DFT results

Q: What does scalar-relativistic Hartree-Fock give for the scandium–tungsten neutral-atom pair in isolation (lowest electronic state found, head-on collision, by centre-of-mass energy) (remark: not checked against measurements)?
A: The minimum interatomic separation R_min in a collision at 300 eV is 0.845 Å, the minimum interatomic separation R_min in a collision at 1000 eV is 0.618 Å and the minimum interatomic separation R_min in a collision at 3000 eV is 0.4403 Å.

Task: estimate the scalar-relativistic r2SCAN result for the copper–germanium neutral-atom pair in isolation (lowest electronic state found, head-on collision, by centre-of-mass energy) (remark: not checked against measurements).
Answer: minimum interatomic separation R_min in a collision at 1000 eV 0.562 Å and minimum interatomic separation R_min in a collision at 3000 eV 0.3925 Å

Task: estimate the scalar-relativistic r2SCAN result for the helium–tantalum neutral-atom pair in isolation (lowest electronic state found, head-on collision, by centre-of-mass energy) (remark: not checked against measurements).
Answer: minimum interatomic separation R_min in a collision at 300 eV 0.4694 Å, minimum interatomic separation R_min in a collision at 1000 eV 0.2962 Å and minimum interatomic separation R_min in a collision at 3000 eV 0.1823 Å

Q: What does scalar-relativistic ωB97M-V give for the sodium–tellurium neutral-atom pair in isolation (lowest electronic state found, head-on collision, by centre-of-mass energy) (remark: not checked against measurements)?
A: The minimum interatomic separation R_min in a collision at 1000 eV is 0.517 Å and the minimum interatomic separation R_min in a collision at 3000 eV is 0.3458 Å.

Task: estimate the scalar-relativistic Hartree-Fock result for the lanthanum–thallium neutral-atom pair in isolation (lowest electronic state found, head-on collision, by centre-of-mass energy) (remark: not checked against measurements).
Answer: minimum interatomic separation R_min in a collision at 300 eV 1.055 Å, minimum interatomic separation R_min in a collision at 1000 eV 0.792 Å and minimum interatomic separation R_min in a collision at 3000 eV 0.581 Å

Q: What does scalar-relativistic PBE0 give for the iron–strontium neutral-atom pair in isolation (lowest electronic state found, head-on collision, by centre-of-mass energy) (remark: not checked against measurements)?
A: The minimum interatomic separation R_min in a collision at 1000 eV is 0.582 Å and the minimum interatomic separation R_min in a collision at 3000 eV is 0.4032 Å.

Task: estimate the scalar-relativistic PBE0 result for the germanium–barium neutral-atom pair in isolation (lowest electronic state found, head-on collision, by centre-of-mass energy) (remark: not checked against measurements).
Answer: minimum interatomic separation R_min in a collision at 1 eV 2.125 Å, minimum interatomic separation R_min in a collision at 3 eV 1.982 Å, minimum interatomic separation R_min in a collision at 10 eV 1.748 Å, minimum interatomic separation R_min in a collision at 30 eV 1.488 Å, minimum interatomic separation R_min in a collision at 100 eV 1.179 Å and minimum interatomic separation R_min in a collision at 300 eV 0.912 Å

Task: estimate the scalar-relativistic CCSD(T) result for an isolated pair of neutral Cu and Ru atoms (lowest electronic state found, head-on collision, by centre-of-mass energy) (remark: not checked against measurements).
Answer: minimum interatomic separation R_min in a collision at 1 eV 1.817 Å, minimum interatomic separation R_min in a collision at 3 eV 1.710 Å, minimum interatomic separation R_min in a collision at 300 eV 0.817 Å, minimum interatomic separation R_min in a collision at 1000 eV 0.607 Å and minimum interatomic separation R_min in a collision at 3000 eV 0.4339 Å

Task: estimate the scalar-relativistic PBE0 result for the magnesium–rhodium neutral-atom pair in isolation (lowest electronic state found, head-on collision, by centre-of-mass energy) (remark: not checked against measurements).
Answer: minimum interatomic separation R_min in a collision at 1 eV 1.819 Å, minimum interatomic separation R_min in a collision at 3 eV 1.695 Å, minimum interatomic separation R_min in a collision at 10 eV 1.480 Å, minimum interatomic separation R_min in a collision at 30 eV 1.238 Å, minimum interatomic separation R_min in a collision at 100 eV 0.976 Å and minimum interatomic separation R_min in a collision at 300 eV 0.735 Å

Task: estimate the scalar-relativistic Hartree-Fock result for the nickel–arsenic neutral-atom pair in isolation (lowest electronic state found, head-on collision, by centre-of-mass energy) (remark: not checked against measurements).
Answer: minimum interatomic separation R_min in a collision at 3000 eV 0.3925 Å

Task: estimate the scalar-relativistic LDA result for the cesium–lead neutral-atom pair in isolation (lowest electronic state found, head-on collision, by centre-of-mass energy) (remark: not checked against measurements; lacks spin-orbit coupling, which matters here).
Answer: minimum interatomic separation R_min in a collision at 1 eV 2.440 Å, minimum interatomic separation R_min in a collision at 3 eV 2.252 Å, minimum interatomic separation R_min in a collision at 10 eV 1.969 Å, minimum interatomic separation R_min in a collision at 30 eV 1.669 Å and minimum interatomic separation R_min in a collision at 100 eV 1.335 Å

Q: What does scalar-relativistic CCSD(T) give for the neon–cobalt neutral-atom pair in isolation (lowest electronic state found, head-on collision, by centre-of-mass energy) (remark: not checked against measurements)?
A: The minimum interatomic separation R_min in a collision at 10 eV is 1.309 Å, the minimum interatomic separation R_min in a collision at 30 eV is 1.076 Å, the minimum interatomic separation R_min in a collision at 100 eV is 0.821 Å, the minimum interatomic separation R_min in a collision at 300 eV is 0.594 Å, the minimum interatomic separation R_min in a collision at 1000 eV is 0.4059 Å and the minimum interatomic separation R_min in a collision at 3000 eV is 0.2613 Å.

Task: estimate the scalar-relativistic CCSD(T) result for the beryllium–sodium neutral-atom pair in isolation (lowest electronic state found, head-on collision, by centre-of-mass energy) (remark: not checked against measurements).
Answer: minimum interatomic separation R_min in a collision at 1000 eV 0.2092 Å and minimum interatomic separation R_min in a collision at 3000 eV 0.1113 Å

Q: What does scalar-relativistic r2SCAN give for the aluminum–antimony neutral-atom pair in isolation (lowest electronic state found, head-on collision, by centre-of-mass energy) (remark: not checked against measurements)?
A: The minimum interatomic separation R_min in a collision at 1000 eV is 0.541 Å.

Task: estimate the scalar-relativistic Hartree-Fock result for the carbon–lead neutral-atom pair in isolation (lowest electronic state found, head-on collision, by centre-of-mass energy) (remark: not checked against measurements).
Answer: minimum interatomic separation R_min in a collision at 300 eV 0.678 Å, minimum interatomic separation R_min in a collision at 1000 eV 0.4653 Å and minimum interatomic separation R_min in a collision at 3000 eV 0.3075 Å

Task: estimate the scalar-relativistic r2SCAN result for the chlorine–cesium neutral-atom pair in isolation (lowest electronic state found, head-on collision, by centre-of-mass energy) (remark: not checked against measurements).
Answer: minimum interatomic separation R_min in a collision at 1000 eV 0.593 Å and minimum interatomic separation R_min in a collision at 3000 eV 0.4005 Å

Task: estimate the scalar-relativistic Hartree-Fock result for the beryllium–gold neutral-atom pair in isolation (lowest electronic state found, head-on collision, by centre-of-mass energy) (remark: not checked against measurements).
Answer: minimum interatomic separation R_min in a collision at 1 eV 1.630 Å, minimum interatomic separation R_min in a collision at 3 eV 1.510 Å, minimum interatomic separation R_min in a collision at 10 eV 1.300 Å, minimum interatomic separation R_min in a collision at 30 eV 1.071 Å, minimum interatomic separation R_min in a collision at 100 eV 0.821 Å and minimum interatomic separation R_min in a collision at 300 eV 0.597 Å

Task: estimate the scalar-relativistic PBE0 result for the germanium–zirconium neutral-atom pair in isolation (lowest electronic state found, head-on collision, by centre-of-mass energy) (remark: not checked against measurements).
Answer: minimum interatomic separation R_min in a collision at 1 eV 1.860 Å, minimum interatomic separation R_min in a collision at 3 eV 1.775 Å, minimum interatomic separation R_min in a collision at 10 eV 1.604 Å, minimum interatomic separation R_min in a collision at 30 eV 1.373 Å, minimum interatomic separation R_min in a collision at 100 eV 1.093 Å and minimum interatomic separation R_min in a collision at 300 eV 0.841 Å

Q: What does scalar-relativistic r2SCAN give for an isolated pair of neutral I and Hg atoms (lowest electronic state found, head-on collision, by centre-of-mass energy) (remark: not checked against measurements)?
A: The minimum interatomic separation R_min in a collision at 1000 eV is 0.780 Å and the minimum interatomic separation R_min in a collision at 3000 eV is 0.573 Å.

Task: estimate the scalar-relativistic PBE0 result for the neon–arsenic neutral-atom pair in isolation (lowest electronic state found, head-on collision, by centre-of-mass energy) (remark: not checked against measurements).
Answer: minimum interatomic separation R_min in a collision at 1000 eV 0.4349 Å and minimum interatomic separation R_min in a collision at 3000 eV 0.2853 Å

Q: What does scalar-relativistic MP2 give for the chromium–iodine neutral-atom pair in isolation (lowest electronic state found, head-on collision, by centre-of-mass energy) (remark: not checked against measurements; less sure, as one determinant describes the pair poorly)?
A: The minimum interatomic separation R_min in a collision at 3000 eV is 0.4383 Å.

Q: What does scalar-relativistic r2SCAN give for an isolated pair of neutral Zn atoms (lowest electronic state found, head-on collision, by centre-of-mass energy) (remark: not checked against measurements)?
A: The minimum interatomic separation R_min in a collision at 1000 eV is 0.554 Å and the minimum interatomic separation R_min in a collision at 3000 eV is 0.3894 Å.

Task: estimate the scalar-relativistic MP2 result for the scandium–molybdenum neutral-atom pair in isolation (lowest electronic state found, head-on collision, by centre-of-mass energy) (remark: not checked against measurements; far from CCSD(T), as second order isn't enough).
Answer: minimum interatomic separation R_min in a collision at 3 eV 1.554 Å, minimum interatomic separation R_min in a collision at 10 eV 1.427 Å and minimum interatomic separation R_min in a collision at 30 eV 1.255 Å

Task: estimate the scalar-relativistic r2SCAN result for the nitrogen–technetium neutral-atom pair in isolation (lowest electronic state found, head-on collision, by centre-of-mass energy) (remark: not checked against measurements).
Answer: minimum interatomic separation R_min in a collision at 1000 eV 0.421 Å and minimum interatomic separation R_min in a collision at 3000 eV 0.2736 Å

Q: What does scalar-relativistic PBE0 give for the calcium–iron neutral-atom pair in isolation (lowest electronic state found, head-on collision, by centre-of-mass energy) (remark: not checked against measurements)?
A: The minimum interatomic separation R_min in a collision at 1 eV is 2.011 Å, the minimum interatomic separation R_min in a collision at 3 eV is 1.631 Å, the minimum interatomic separation R_min in a collision at 10 eV is 1.370 Å, the minimum interatomic separation R_min in a collision at 30 eV is 1.144 Å, the minimum interatomic separation R_min in a collision at 100 eV is 0.894 Å and the minimum interatomic separation R_min in a collision at 300 eV is 0.692 Å.

Q: What does scalar-relativistic CCSD(T) give for the argon–rhodium neutral-atom pair in isolation (lowest electronic state found, head-on collision, by centre-of-mass energy) (remark: not checked against measurements)?
A: The minimum interatomic separation R_min in a collision at 1 eV is 2.056 Å, the minimum interatomic separation R_min in a collision at 3 eV is 1.822 Å, the minimum interatomic separation R_min in a collision at 10 eV is 1.566 Å, the minimum interatomic separation R_min in a collision at 30 eV is 1.306 Å, the minimum interatomic separation R_min in a collision at 100 eV is 1.026 Å and the minimum interatomic separation R_min in a collision at 300 eV is 0.802 Å.

Q: What does scalar-relativistic LDA give for an isolated pair of neutral Na and Au atoms (lowest electronic state found, head-on collision, by centre-of-mass energy) (remark: not checked against measurements)?
A: The minimum interatomic separation R_min in a collision at 1 eV is 1.780 Å, the minimum interatomic separation R_min in a collision at 3 eV is 1.686 Å, the minimum interatomic separation R_min in a collision at 10 eV is 1.499 Å, the minimum interatomic separation R_min in a collision at 30 eV is 1.275 Å, the minimum interatomic separation R_min in a collision at 100 eV is 1.008 Å and the minimum interatomic separation R_min in a collision at 300 eV is 0.769 Å.

Q: What does scalar-relativistic ωB97M-V give for the helium–lanthanum neutral-atom pair in isolation (lowest electronic state found, head-on collision, by centre-of-mass energy) (remark: not checked against measurements)?
A: The minimum interatomic separation R_min in a collision at 1000 eV is 0.295 Å and the minimum interatomic separation R_min in a collision at 3000 eV is 0.1726 Å.

Q: What does scalar-relativistic PBE0 give for the titanium–gallium neutral-atom pair in isolation (lowest electronic state found, head-on collision, by centre-of-mass energy) (remark: not checked against measurements)?
A: The minimum interatomic separation R_min in a collision at 1 eV is 1.911 Å, the minimum interatomic separation R_min in a collision at 3 eV is 1.779 Å, the minimum interatomic separation R_min in a collision at 10 eV is 1.530 Å, the minimum interatomic separation R_min in a collision at 30 eV is 1.267 Å, the minimum interatomic separation R_min in a collision at 100 eV is 0.989 Å and the minimum interatomic separation R_min in a collision at 300 eV is 0.742 Å.

Task: estimate the scalar-relativistic CCSD(T) result for the silver–bismuth neutral-atom pair in isolation (lowest electronic state found, head-on collision, by centre-of-mass energy) (remark: not checked against measurements; lacks spin-orbit coupling, which matters here).
Answer: minimum interatomic separation R_min in a collision at 1 eV 2.097 Å, minimum interatomic separation R_min in a collision at 3 eV 1.983 Å, minimum interatomic separation R_min in a collision at 10 eV 1.782 Å, minimum interatomic separation R_min in a collision at 30 eV 1.554 Å and minimum interatomic separation R_min in a collision at 100 eV 1.282 Å

Task: estimate the scalar-relativistic r2SCAN result for an isolated pair of neutral Ga and Hf atoms (lowest electronic state found, head-on collision, by centre-of-mass energy) (remark: not checked against measurements).
Answer: minimum interatomic separation R_min in a collision at 300 eV 0.876 Å, minimum interatomic separation R_min in a collision at 1000 eV 0.656 Å and minimum interatomic separation R_min in a collision at 3000 eV 0.4809 Å

Task: estimate the scalar-relativistic r2SCAN result for the arsenic–krypton neutral-atom pair in isolation (lowest electronic state found, head-on collision, by centre-of-mass energy) (remark: not checked against measurements).
Answer: minimum interatomic separation R_min in a collision at 1 eV 2.604 Å, minimum interatomic separation R_min in a collision at 3 eV 2.095 Å, minimum interatomic separation R_min in a collision at 10 eV 1.707 Å, minimum interatomic separation R_min in a collision at 30 eV 1.413 Å, minimum interatomic separation R_min in a collision at 100 eV 1.101 Å and minimum interatomic separation R_min in a collision at 300 eV 0.837 Å